First-principles data

When the (001) face of SrGeN2 [P2_1/c, #14] (7.9 Å slab) is calculated with PBEsol, the IP is 3.38 eV.

We ran BEEF-vdW on the (010) face of CuSnBiTe3 [P2_1/m, #11] (8.5 Å slab) and found that its IP is 4.90 eV.

We ran r²SCAN on the (100) face of Ga4NPAs2 [I-42m, #121] (10.6 Å slab) and found that its IP is 4.82 eV.

We ran LDA on the (100) face of RbNa2TaSe4 [I-42m, #121] (15.1 Å slab) and found that its IP is 5.92 eV.

We ran HISS+SOC on the (100) face of CsGaH4 [Pnma, #62] (9.9 Å slab) and found that its IP is 7.29 eV.

We ran r²SCAN on the (100) face of GeS2 [Fdd2, #43] (6.4 Å slab) and found that its IP is 5.80 eV.

When the (101) face of CaWO4 [I4_1/a, #88] (14.2 Å slab) is calculated with PBEsol, the IP is 6.17 eV.

We ran r²SCAN on a film with its surfaces parallel to the (11-20) planes of KIrS2 (around 11 Å in thickness, indices relative to the ordered structure's axes, outermost K exchanged for Ag) and found that its IP is 5.18 eV.

We ran BEEF-vdW on the (100) surface of inverse trirutile Cr2WO6 [P42/mnm] (9.1 Å film) (remark: not the ground state) and found that its IP is 5.92 eV.

When the (100) face of UOS [P4/nmm, #129] (3.7 Å slab) is calculated with HSE06, the IP is 5.85 eV.

When the (100) face of Ca2Pb [Pnma, #62] (7.4 Å slab) is calculated with LDA, the IP is 2.99 eV.

We ran PBEsol+D3(BJ) on a film with its surfaces parallel to the (100) planes of Ba2MgAsSb (around 10 Å in thickness, indices relative to the ordered structure's axes, outermost Ba exchanged for Sr) and found that its IP is 3.28 eV.

We ran MVS on a nanosheet of β-As2Te3 (thickness 1 layer) and found that its IP is 4.99 eV.

We ran PBEsol+U on the (010) face of NbVO5 [P2_1/m, #11] (9.2 Å slab) and found that its IP is 6.44 eV.

When the (11-20) surface of InAl3P2Sb2 [P3m1] (8.3 Å film) is calculated with HISS+SOC, the IP is 5.61 eV.

When the (110) surface of CsKSiH6 [F-43m] (8.6 Å film) is calculated with PBEsol, the IP is 4.31 eV.

We ran r²SCAN on the (11-20) face of ordered Sr0.5Ca0.5ZnSi [P-3m1, #164] (4.2 Å slab) and found that its IP is 2.91 eV.

We ran PBEsol on the (110) surface of NaAgC2 [P4/mmm] (13.1 Å film) and found that its IP is 5.22 eV.

When a nanosheet of CdAt2 [P-3m1, #164] (thickness 1 layer) is calculated with HSE06+D3, the IP is 6.38 eV.

We ran PBEsol on the (010) surface of SrCa5S6 [C2/m] (6.0 Å film) and found that its IP is 4.07 eV.

When a nanosheet of ordered W0.2Mo0.8Se2 [Cm, #8] (thickness 1 layer) is calculated with optPBE-vdW, the IP is 5.52 eV.

When the (100) face of PoGa2Se4 [I4/m, #87] (11.3 Å slab) is calculated with HSE06, the IP is 6.19 eV.

When the (010) face of ordered BaSe0.5Te0.5 [Pmmn, #59] (16.9 Å slab) is calculated with LDA, the IP is 4.42 eV.

When the (11-20) surface of HgZnS2 [R3m] (7.9 Å film) is calculated with mBEEF, the IP is 6.33 eV.

We ran optPBE-vdW on a sheet of CuB2C8N8 and found that its IP is 9.06 eV.

When the (10-11) face of ilmenite-type ZnSnO3 [R-3, #148] (8.7 Å slab) is calculated with r²SCAN, the IP is 7.03 eV.

We ran WC on the (010) face of Ga2Al2NP3 [Cm, #8] (9.1 Å slab) and found that its IP is 5.38 eV.

When the (001) surface of Sr2NF [Fd-3m] (7.9 Å film) is calculated with r²SCAN+D4, the IP is 2.48 eV.

When the (11-20) face of BaMnPtO6 [P312, #149] (5.1 Å slab) is calculated with HISS (remark: doubtful: the cells may be in different spin or electronic states, so their differences needn't come from the stated change), the IP is 7.73 eV.

As measured, ZnSe (F-43m) has an ionisation energy of 6.7 eV (approximate). When the (11-20) face of ZnSe [R3m, #160] (4.0 Å slab) is calculated with HSE06, the IP is 6.53 eV.

We ran r²SCAN-L on the (111) surface of Na2PdH6 [Fm-3m] (16.7 Å film) and found that its IP is 5.84 eV.

We ran r²SCAN+rVV10 on a nanosheet of ordered Sn0.5Ge0.5S0.75Se1.25 [Pm, #6] (2 layers thick) (remark: doubtful) and found that its IP is 6.37 eV.